{"compound": "gaseous IrCl4", "system": "name: iridium tetrachloride", "method": "binary-encounter-Bethe (BEB) theory on Hartree-Fock orbitals with an ωB97M-V threshold", "remark": "not checked against measurements; Hartree-Fock's electronic state may differ from DFT's", "total electron-impact ionization cross section at 100 eV [Å²]": 15.3, "total electron-impact ionization cross section at 200 eV [Å²]": 12.2, "total electron-impact ionization cross section at 500 eV [Å²]": 7.16, "total electron-impact ionization cross section at 1000 eV [Å²]": 4.34}
{"compound": "amorphous SiO2 with 4.1 OH per nm²", "system": "reaction O-[C2H6ClSi]* + MoCl5 → O-MoCl4* + [C2H6ClSi]Cl at a full inhibitor layer of dichlorodimethylsilane (bound by SiMe2Cl2 + H* → SiC2H6Cl* + HCl; 2.8 per nm²), 1.45 nm² cell, gas at 10 Pa", "method": "transition-state theory on optB88-vdW//r²SCAN+rVV10", "remark": "not checked against measurements; an unconfirmed saddle; one patch of a glass that a learned potential made; the slab has a lower form; with estimated vibrations", "log10 of the rate constant of the reaction from the adsorbed state in s⁻¹ (400 °C)": -7.3}
{"compound": "gas-phase dissociation CH2(SiMe3)2 → (CH3)3SiCHSi(CH3)3 + H", "system": "parent molecule: bis(trimethylsilyl)methane", "method": "r²SCAN-D4//ωB97X-D3(BJ)", "remark": "not checked against measurements", "bond dissociation energy at 0 K [eV]": 3.97}
{"compound": "θ-Al2O3", "space_group": "C2/m, #12", "system": "interstitial As (As(i)) diffusion, path: the lowest for long-range travel along one line, charge -1", "method": "HSE06", "remark": "a rival form or path lies close; not checked against measurements", "migration volume (positive if pressure raises the barrier) [Å³]": -4.4, "slope of the migration barrier with tensile biaxial strain in the (001) plane [meV/%]": 197, "slope of the migration barrier with tensile strain under uniaxial stress along [100] [meV/%]": 47}